{"compound": "UCo3", "space_group": "R-3m", "method": "r2SCAN meta-GGA", "remark": "with spin-orbit coupling", "decomposition energy (negative if stable) [meV per atom]": 39}
{"compound": "Ir₃Zn₅", "space_group": "Cmmm, #65", "method": "r2SCAN meta-GGA", "remark": "with spin-orbit coupling", "decomposition energy (negative if stable) [meV per atom]": 52}
{"compound": "Re₂Rh", "space_group": "Cmcm, #63", "method": "r2SCAN+rVV10", "decomposition energy (negative if stable) [meV per atom]": 56, "E_coh [eV atom⁻¹]": 7.40, "D(E_F) [per eV per atom]": 0.65}
{"compound": "Ho2Os2Al", "space_group": "Immm", "method": "r2SCAN meta-GGA", "decomposition energy (negative if stable) [meV per atom]": 28}
{"compound": "Zn2InBi5", "space_group": "Cm", "method": "r2SCAN+rVV10", "remark": "with spin-orbit coupling", "decomposition energy (negative if stable) [meV per atom]": 122}
{"compound": "NaAg₃TiTe₄", "space_group": "P-43m, #215", "method": "r2SCAN+rVV10", "decomposition energy (negative if stable) [meV per atom]": 32}
{"compound": "InSbSe", "space_group": "P21/m", "method": "r2SCAN+rVV10", "decomposition energy (negative if stable) [meV per atom]": -9}
{"compound": "ZrTa₂B₆", "space_group": "P6/mmm, #191", "method": "r2SCAN meta-GGA", "remark": "with spin-orbit coupling", "decomposition energy (negative if stable) [meV per atom]": 41}